DFT results

formula	space group	case	method	κ<sub>lat</sub> [W/mK]	κ<sub>L</sub> (isotopically pure) [W/mK]	κ<sub>ph</sub> with boundary scattering for 100 nm grains [W/mK]	phonon thermal diffusivity [mm²/s]	isochoric heat capacity per unit volume [MJ/(m³ K)]	heat-capacity-weighted anharmonic linewidth (% of frequency)
LiRhS<sub>2</sub> (lithium rhodium sulfide)	P-3m1, No. 164	600 K	DFT-r2SCAN	4.5	4.5	3.8	1.8	2.55	6.8